bilayer of α-In2Se3-type Al2Se3 (fourfold side down) midway between AbBcA BaAcB and AbBcA CbBaC stacking, stacking notation starts at the bottom, capitals mark anions by HSE06-D3(BJ) on r2SCAN+rVV10 geometries (remark: not checked against measurements; sensitive to the layer spacing, which this method didn't relax) → E − E(AbBcA BaAcB) 24.19 meV per unit cell